Calculations on a sheet of Bi2Te2S with PBE yield a lattice constant a of 4.283 Å, a mean distance to the nearest neighbour of 3.041 Å, a height between the outermost atoms of 7.093 Å and a mean distance from S to its 6 nearest neighbours of 3.034 Å.